First-principles data

- Bi3SbSe6, sheet, -1% uniaxial strain in its plane, at right angles to a shortest lattice vector: PBE0@PBE electron affinity (EA) 4.50 eV
- SnZnTe2, nanosheet, +1.5% equibiaxial in-plane strain: LAK (remark: doubtful) electron affinity (EA) 4.59 eV
- ZnSn3O4, nanosheet, with the lattice vectors of CdSn3O4: r2SCAN meta-GGA (remark: doubtful) electron affinity (EA) 2.61 eV
- CdHgBr4, nanosheet: GGA-PBE electron affinity (EA) 4.91 eV
- GeBi2Te4, sheet, -1% uniaxial strain in its plane, at right angles to a shortest lattice vector: GGA-PBEsol (remark: doubtful) electron affinity (EA) 4.37 eV
- SnSe2, sheet: GGA-PBEsol electron affinity (EA) 5.23 eV
- moly disulfide, nanosheet: GGA-PBE electron affinity (EA) 4.30 eV
- aurous chloride, nanosheet: GGA-PBE electron affinity (EA) 3.58 eV